[r2SCAN+rVV10] Zr (10-10)/Cu2HgSiSe4 (010) interface, fit 2 (remark: this method failed a lab check: work of separation): work of separation per unit area = 2.78 J/m²
[r2SCAN+rVV10] monoclinic zirconium tritelluride (P21/m): magnetic moment = 0.00 μB per atom
[r2SCAN+rVV10 with HSE06 band edges] ScTe (10-10)/Bi2Se3 (0001) contact (remark: this method failed a lab check: a barrier's change between two metals on one substrate): p-type barrier height = 1.24 eV
[r2SCAN+rVV10] F-43m GaP(110) on Pna21 ZnSiN2(010): work of separation per unit area = 1.37 J/m², shortest distance across the interface = 1.82 Å, interface dipole potential = -0.0443 eV
[r2SCAN+rVV10] CoSn (10-10)/GeAsSe (001) interface: shortest distance across the interface = 2.25 Å, interface dipole potential = -0.0769 eV
[r²SCAN] Ni3RuSi2 (Pmc21): ΔHf = -0.54 eV atom⁻¹
[r2SCAN+rVV10 with HSE06 band edges] Cr2AlC (10-10)/TiNiSn (110) contact (remark: this method failed a lab check: a barrier's change between two metals on one substrate): n-type barrier height = 0.0995 eV, p-type barrier height = 0.496 eV
[r2SCAN+rVV10 with HSE06 band edges] ZrS3 on SnSe2: conduction band offset ΔEc (positive if lower in SnSe2) = 0.388 eV
[HSE06 with r2SCAN's spin-orbit shift] MgI2/SbI3 van der Waals heterostructure: calculated bandgap of SbI3 = 2.42 eV, calculated bandgap of MgI2 = 4.25 eV
[HSE06 + SOC] Si1−xGex (x = 0.03125)/Si1−xGex (x = 0.21875) interface, strained to Si (110): conduction band offset ΔEc (positive if lower in Si0.96875Ge0.03125) = 0.0489 eV, valence band offset ΔEv (positive if lower in Si0.78125Ge0.21875) = -0.205 eV, calculated bandgap of Si0.96875Ge0.03125 = 1.09 eV, calculated bandgap of Si0.78125Ge0.21875 = 0.938 eV
[r2SCAN+rVV10 with HSE06 band edges] AlInAs2 (001) [zincblende (100)]/GaTe (20-1) junction: valence band offset ΔEv (positive if lower in GaTe) = 0.342 eV, conduction band offset ΔEc (positive if lower in GaTe) = 0.0901 eV
[r2SCAN+rVV10 with HSE06 band edges] FeP2 (010)/RuAl2 (101) junction: valence band offset ΔEv (positive if lower in RuAl2) = -1.44 eV, conduction band offset ΔEc (positive if lower in RuAl2) = -0.417 eV
[r2SCAN+rVV10] P63/mmc Ti(0001) on Pnma ScAlO3(110) (remark: this method failed a lab check: work of separation): work of separation per unit area = 2.94 J/m²
[r2SCAN+rVV10] K (100)/GeAsSe (001) interface: shortest distance across the interface = 3.22 Å, interface dipole potential = -2.03 eV
[r2SCAN+rVV10 with HSE06 band edges] HfS3/HfSeS van der Waals heterostructure (remark: this method failed a lab check: barrier for holes): valence band offset ΔEv (positive if lower in HfS3) = 0.439 eV
[r2SCAN+rVV10 with HSE06 band edges] BaO (100)/CaF2 (110) junction, fit 2: valence band offset ΔEv (positive if lower in CaF2) = 4.28 eV, conduction band offset ΔEc (positive if lower in CaF2) = -1.99 eV
[r2SCAN+rVV10] Sr3V2O8 (01-12)/Mg2Si (110) interface: work of separation per unit area = 0.889 J/m², shortest distance across the interface = 2.00 Å, interface dipole potential = -1.60 eV
[r2SCAN+rVV10 with HSE06 band edges] TiAl3 (112)/GaPO4 (10-10) contact (remark: this method failed a lab check: a barrier's change between two metals on one substrate): n-type barrier height = 0.587 eV, p-type barrier height = 6.13 eV
[r²SCAN] orthorhombic barium tetratitanate (Pmmn): magnetic moment = 0.00 μB per atom
[r2SCAN+rVV10 with HSE06 band edges] Fm-3m BaS(100) on Fm-3m CaS(100): valence band offset ΔEv (positive if lower in CaS) = 0.0500 eV, conduction band offset ΔEc (positive if lower in CaS) = -0.280 eV
[r2SCAN+rVV10] P-4m2 HgCdTe2(100) [zincblende (110)] on F-43m InP(110): work of separation per unit area = 0.568 J/m², shortest distance across the interface = 2.48 Å, interface dipole potential = 0.0607 eV
[HSE06 with r2SCAN's spin-orbit shift] PtSeTe/InSe van der Waals heterostructure: calculated bandgap of InSe = 2.39 eV, calculated bandgap of PtSeTe = 1.13 eV
[r²SCAN] orthorhombic calcium hafnate: calculated minimum direct energy gap = 5.04 eV
[r2SCAN+rVV10] MgPSe3 on MoSTe: Eb = 14.6 meV/Å^2, interlayer separation = 3.78 Å, interface dipole energy = -0.0367 eV
[r²SCAN] calcite-type gallium borate, (01-18) slab: surface formation energy = 1.15 J/m²
[HSE06 + SOC] InxGa1−xSb (x = 0.9375)/InxAl1−xSb (x = 0.8125) interface, strained to In0.8125Al0.1875Sb (001): conduction band offset ΔEc (positive if lower in In0.9375Ga0.0625Sb) = 0.241 eV, valence band offset ΔEv (positive if lower in In0.8125Al0.1875Sb) = 0.109 eV, calculated bandgap of In0.9375Ga0.0625Sb = 0.0737 eV, calculated bandgap of In0.8125Al0.1875Sb = 0.423 eV
[r²SCAN] cubic HfZn5 (F-43m): magnetic moment = 0.00 μB per atom
[r2SCAN+rVV10 with HSE06 band edges] Fm-3m Au(100) on Pa-3 RuTe2(100) (remark: this method failed a lab check: a barrier's change between two metals on one substrate): n-type barrier height = -0.313 eV, p-type barrier height = 1.01 eV
[r2SCAN+rVV10] Ccce AuSn4(010) on P21/c HfO2(11-1): shortest distance across the interface = 2.14 Å, interface dipole potential = 0.480 eV
[r2SCAN+rVV10] KNdS2 (10-14)/SrTiO3 (100) interface: work of separation per unit area = 0.816 J/m², shortest distance across the interface = 2.43 Å, interface dipole potential = -0.241 eV
[r²SCAN] SiO2/HfO2 (amorphous, dipole layer: Mg oxide) (remark: a learned potential made the glass): change in threshold voltage = -0.404 V, thickness increase = 1.50 Å, energy per cation with respect to the bulk crystalline oxide = 0.069 eV
[r2SCAN+rVV10] Au (111)/KLaO2 (0001) interface (remark: this method failed a lab check: work of separation): work of separation per unit area = 0.514 J/m²